First-principles data

formula  system  theory  remark  electron-impact ionization rate coefficient (Maxwellian electrons, kT = 2 eV) [m³/s]  electron-impact ionization rate coefficient (Maxwellian electrons, kT = 3 eV) [m³/s]  electron-impact ionization rate coefficient (Maxwellian electrons, kT = 5 eV) [m³/s]  electron-impact ionization rate coefficient (Maxwellian electrons, kT = 10 eV) [m³/s]
gaseous Ag(C2H4)  name: (ethylene)silver  binary-encounter-Bethe (BEB) theory on Hartree-Fock orbitals with an ωB97M-V threshold  not checked against measurements; Hartree-Fock's electronic state may differ from DFT's  1.6e-15  6.4e-15  2.4e-14  9e-14
gaseous Te(iPr)  name: isopropyltellurium  binary-encounter-Bethe (BEB) theory on Hartree-Fock orbitals with an ωB97M-V threshold  not checked against measurements; a structure keeps a stray imaginary mode  8.6e-16  5.1e-15  2.6e-14  1.1e-13
gaseous SbCl3(OH2)  name: aquatrichloroantimony  binary-encounter-Bethe (BEB) theory on Hartree-Fock orbitals with an ωB97M-V threshold  not checked against measurements  2.7e-16  2.6e-15  1.9e-14  1e-13
gaseous SnMe3(SiH3)  name: trimethyl(silyl)tin  binary-encounter-Bethe (BEB) theory on Hartree-Fock orbitals with an ωB97M-V threshold  not checked against measurements  5.2e-16  4e-15  2.6e-14  1.3e-13
gaseous Mo(C2H4)(CO)  name: carbonyl(ethylene)molybdenum  binary-encounter-Bethe (BEB) theory on Hartree-Fock orbitals with an ωB97M-V threshold  not checked against measurements; Hartree-Fock's electronic state may differ from DFT's; a ground state's spin is unsure  1.1e-15  5.8e-15  2.7e-14  1.1e-13
gaseous Ga(NH2)  name: amidogallium  binary-encounter-Bethe (BEB) theory on Hartree-Fock orbitals with an ωB97M-V threshold  not checked against measurements  3.2e-16  2.1e-15  1.1e-14  4.8e-14
gaseous ZnEt(OMe)  name: ethyl(methoxo)zinc  binary-encounter-Bethe (BEB) theory on Hartree-Fock orbitals with an ωB97M-V threshold  not checked against measurements  2.8e-16  2.3e-15  1.5e-14  8.2e-14
gaseous AlCl2  name: aluminium dichloride  binary-encounter-Bethe (BEB) theory on Hartree-Fock orbitals with an ωB97M-V threshold  not checked against measurements  3e-16  2.3e-15  1.4e-14  7e-14
gaseous MoCp2Me2  name: bis(cyclopentadienyl)dimethylmolybdenum  binary-encounter-Bethe (BEB) theory on Hartree-Fock orbitals with an ωB97M-V threshold  not checked against measurements; Hartree-Fock's electronic state may differ from DFT's  2.3e-15  1.2e-14  5.9e-14  2.6e-13
gaseous AlS  name: aluminium monosulfide  binary-encounter-Bethe (BEB) theory on Hartree-Fock orbitals with an ωB97M-V threshold  not checked against measurements  6.8e-16  4.3e-15  2.1e-14  8.3e-14
gaseous GaCl2I  name: dichloroiodogallium  binary-encounter-Bethe (BEB) theory on Hartree-Fock orbitals with an ωB97M-V threshold  not checked against measurements  3.4e-16  3e-15  2e-14  1e-13
gaseous Si(CH2tBu)(OMe)3  name: trimethoxy(neopentyl)silane  binary-encounter-Bethe (BEB) theory on Hartree-Fock orbitals with an ωB97M-V threshold  not checked against measurements  3.2e-16  3.3e-15  2.7e-14  1.6e-13
gaseous Bi(NMe2)2  name: bis(dimethylamido)bismuth  binary-encounter-Bethe (BEB) theory on Hartree-Fock orbitals with an ωB97M-V threshold  not checked against measurements  1.3e-15  7e-15  3.5e-14  1.5e-13
gaseous Si(CH2Ph)(OMe)3  name: (benzyl)trimethoxysilane  binary-encounter-Bethe (BEB) theory on Hartree-Fock orbitals with an ωB97M-V threshold  not checked against measurements  7.3e-16  5.3e-15  3.4e-14  1.9e-13
gaseous ReH2  name: rhenium dihydride  binary-encounter-Bethe (BEB) theory on Hartree-Fock orbitals with an ωB97M-V threshold  not checked against measurements; Hartree-Fock's electronic state may differ from DFT's; a ground state's spin is unsure  2.8e-16  2.1e-15  1.2e-14  5.4e-14
gaseous Rh(OAc)  name: (acetato)rhodium  binary-encounter-Bethe (BEB) theory on Hartree-Fock orbitals with an ωB97M-V threshold  not checked against measurements; Hartree-Fock's electronic state may differ from DFT's  3.4e-16  2.6e-15  1.6e-14  8.6e-14